We ran r2SCAN on the neutral Au<sub>Sn</sub> defect (site 1 of 3) in AuSn<sub>4</sub>Sb<sub>3</sub> (#31) (32-atom supercell, referenced to the pure elements) (remark: doubtful: it includes the strain energy of another functional's geometry) and found that its formation enthalpy is 0.14 eV.
When the neutral Ta<sub>Se</sub> defect in Ta<sub>3</sub>In<sub>2</sub>Se<sub>6</sub> (#5) (33-atom supercell, referenced to the pure elements) is calculated with PBEsol, the formation enthalpy is 4.34 eV.
When the neutral H<sub>i</sub> defect in Ca<sub>2</sub>SnS<sub>4</sub> (#55) (28-atom supercell, referenced to the pure elements) is calculated with LAK (remark: doubtful: it includes the strain energy of another functional's geometry), the formation enthalpy is 0.94 eV.
When the neutral V<sub>Ti</sub> defect (4-fold site) in Ti<sub>4</sub>ZnN<sub>2</sub> (#63) (42-atom supercell, referenced to the pure elements) is calculated with LDA (remark: doubtful: it includes the strain energy of another functional's geometry), the formation enthalpy is 5.29 eV.
When the neutral V<sub>Mo</sub> defect (next to 3 C and 3 N) in NbMo<sub>3</sub>C<sub>2</sub>N<sub>2</sub> (#187) (32-atom supercell, referenced to the pure elements) is calculated with r2SCAN+D3(BJ), the formation enthalpy is 3.89 eV.
We ran optB88-vdW on the neutral V<sub>Ta</sub> defect in ScHfTaO<sub>6</sub> (#102) (36-atom supercell, referenced to the pure elements) (remark: doubtful: it includes the strain energy of another functional's geometry) and found that its formation enthalpy is 18.13 eV.
We ran r2SCAN on the neutral Y<sub>Al</sub> defect in Y<sub>2</sub>ZnAl (#123) (32-atom supercell, referenced to the pure elements) and found that its formation enthalpy is 2.01 eV.
When the neutral Rh<sub>Ge</sub> defect (3-fold site) in Ca<sub>3</sub>Pt<sub>2</sub>Rh<sub>2</sub>Ge<sub>4</sub> (#71) (33-atom supercell, referenced to the pure elements) is calculated with PET-MAD-S 1.6 (machine-learned potential), the formation enthalpy is 0.98 eV.
We ran HSE06 on a neutral N vacancy (site 1 of 3) in Zr7C2N5 (C2/m) (42-atom cell, from the pure elements) (remark: doubtful: it includes the strain energy of another functional's geometry) and found that its formation enthalpy is 3.07 eV.
We ran r2SCAN on the neutral Sc<sub>Sb</sub> defect in Ba<sub>2</sub>Sc<sub>2</sub>Sb<sub>2</sub>P (#139) (35-atom supercell, referenced to the pure elements) and found that its formation enthalpy is 4.59 eV.
We ran HSE06 on the neutral V<sub>Sn</sub> defect in WMoSn (#139) (30-atom supercell, referenced to the pure elements) (remark: doubtful: it includes the strain energy of another functional's geometry) and found that its formation enthalpy is 2.66 eV.
We ran PBEsol on the neutral Va<sub>V</sub> defect in V<sub>6</sub>PdAl (#200) (32-atom supercell, referenced to the pure elements) and found that its formation enthalpy is 2.43 eV.
When the neutral Mg<sub>i</sub> defect in Mg<sub>3</sub>Y<sub>3</sub>Au<sub>2</sub>Al (#189) (27-atom supercell, referenced to the pure elements) is calculated with PBEsol, the formation enthalpy is 2.27 eV.
When a neutral Zr-on-W antisite in ZrTiW2Si8 (C222) (24-atom cell, from the pure elements) is calculated with PET-MAD-S 1.6 (machine-learned potential), the formation enthalpy is -1.04 eV.
When the neutral O<sub>i</sub> defect in Ba<sub>3</sub>LaRu<sub>2</sub>O<sub>9</sub> (#194) (30-atom supercell, referenced to the pure elements) is calculated with MACE-MPA-0 (machine-learned potential), the formation enthalpy is 0.20 eV.
When the neutral V<sub>Ni</sub> defect (8-fold site) in Sc<sub>2</sub>Ni<sub>3</sub>Sn<sub>2</sub> (#160) (28-atom supercell, referenced to the pure elements) is calculated with PBEsol (remark: doubtful: a label or description may not fit the structure that was computed), the formation enthalpy is 1.05 eV.
We ran r2SCAN on the neutral V<sub>Mo</sub> defect in Ta<sub>2</sub>Mo (#164) (36-atom simulation cell, Ta-rich chemical potentials) and found that its formation enthalpy is 3.45 eV.
When the neutral Mg<sub>Cd</sub> defect in MgCdZn<sub>2</sub>Se<sub>4</sub> (#156) (32-atom supercell, referenced to the pure elements) is calculated with PBEsol, the formation enthalpy is -1.35 eV.
When the neutral V<sub>O</sub> defect (site 4 of 4) in HZn<sub>2</sub>BO<sub>4</sub> (#4) (32-atom supercell, referenced to the pure elements) is calculated with HSE06 (remark: doubtful: it includes the strain energy of another functional's geometry), the formation enthalpy is 5.30 eV.
When the neutral V<sub>Ru</sub> defect in Nb<sub>2</sub>RuSi<sub>2</sub> (#12) (30-atom supercell, referenced to the pure elements) is calculated with r2SCAN+D3(BJ), the formation enthalpy is 3.59 eV.
When the neutral V<sub>La</sub> defect in La<sub>2</sub>AgSi<sub>3</sub> (#187) (24-atom supercell, referenced to the pure elements) is calculated with HSE06 (remark: doubtful: it includes the strain energy of another functional's geometry), the formation enthalpy is 4.96 eV.
When the neutral V<sub>W</sub> defect in Ta<sub>3</sub>W<sub>2</sub>Fe (#123) (24-atom supercell, referenced to the pure elements) is calculated with MACE-MPA-0 (machine-learned potential), the formation enthalpy is 2.79 eV.
We ran PBEsol on a neutral S vacancy in Y2SSe2 (Cmcm) (30-atom cell, from the pure elements) and found that its formation enthalpy is 4.10 eV.
When the neutral V<sub>Zr</sub> defect in ZrTi<sub>3</sub>C<sub>2</sub> (#164) (36-atom supercell, referenced to the pure elements) is calculated with PBEsol, the formation enthalpy is 5.00 eV.